carborundum (SiC) (space group P6₃mc, no. 186), P_Si at the Si core of the basal-plane 90° Shockley partial dislocation, 4H polytype, Burgers vector 1/3⟨1-100⟩, line along ⟨11-20⟩, glide plane (0001), core structure: glide set, with the single-period reconstruction, one defect per 12.3 Å of line by HSE06 on r²SCAN geometries (remark: the same calculation in r2SCAN missed its lab check in Si) -> binding energy to the dislocation (positive if they attract, Fermi level 0.76 eV above the valence band) 0.55 eV, binding energy to the dislocation (positive if they attract, Fermi level 2.61 eV above the valence band) 1.84 eV